r²SCAN predicts that monoclinic Rh1 Si2 Sr1 [P2_1/m, no. 11] has a formation enthalpy of -0.76 eV/atom.

r²SCAN gives orthorhombic C1 Ga1 Sm3 [Pnma, no. 62] a formation enthalpy of -0.49 eV/atom.

r²SCAN predicts that orthorhombic Nb1 P1 Rh1 [Pnma, no. 62] has a formation enthalpy of -0.97 eV/atom.

r²SCAN gives tetragonal Al12 Pb1 [I4/mmm, no. 139] a formation enthalpy of 0.13 eV/atom.

HSE predicts that SrNdCrO4 [I4mm] has a formation enthalpy of -2.95 eV/atom.

r²SCAN gives rhombohedral Bi2 Gd1 Th1 [R-3m, no. 166] a formation enthalpy of -0.93 eV/atom.

r²SCAN gives PbBi3O7 [C2221] a formation enthalpy of -1.10 eV/atom.

r2SCAN+rVV10 predicts that orthorhombic Co5 Fe1 [Cmmm, no. 65] has a formation enthalpy of -0.01 eV/atom.

r²SCAN gives CaAl2Si2-type BaMg2As2 a formation enthalpy of -1.14 eV/atom.

r²SCAN gives orthorhombic Al5 Ir6 Mg1 [Immm, no. 71] a formation enthalpy of -0.99 eV/atom.

r2SCAN+rVV10 gives cubic Ba6 S8 Zr1 [Fm-3m, no. 225] a formation enthalpy of -2.31 eV/atom.

r2SCAN+rVV10 predicts that cubic Se1 Te7 Zn8 [F-43m, no. 216] has a formation enthalpy of -0.56 eV/atom.

r²SCAN predicts that monoclinic strontium pyroborate (Sr2B2O5) [P2_1/c, no. 14] has a formation enthalpy of -3.03 eV/atom.

r²SCAN predicts that tetragonal Hf1 N2 Ti1 [P4/mmm, no. 123] has a formation enthalpy of -1.89 eV/atom.

r²SCAN gives orthorhombic C3 Ca2 Na2 O9 [Amm2, no. 38] a formation enthalpy of -2.24 eV/atom.

r2SCAN+U gives CrW12Mo11O48 [Cmmm] a formation enthalpy of -2.12 eV/atom.

r²SCAN gives Hf2Al3C4 [P63/mmc] a formation enthalpy of -0.62 eV/atom.

r²SCAN gives hcp Y [P63/mmc] (no spin) a formation enthalpy of 0.04 eV/atom.

HSE gives Be2GeSiN4 [Pc] a formation enthalpy of -1.00 eV/atom.

r²SCAN gives tetragonal Fe2 Gd1 Ge2 [I4/mmm, no. 139] a formation enthalpy of -0.45 eV/atom.

optB86b-vdW predicts that orthorhombic thallium iodide has a formation enthalpy of -0.64 eV/atom. Experimentally, it has a formation enthalpy of -123.8 kJ/mol (298 K).

r²SCAN gives Pd5HgAs [P4/mmm] a formation enthalpy of -0.34 eV/atom.

r²SCAN gives Fe3CoAl4 [P4/mmm] (no spin) a formation enthalpy of -0.19 eV/atom.

r²SCAN gives cubic Al4 Ca1 Gd1 [F-43m, no. 216] a formation enthalpy of -0.45 eV/atom.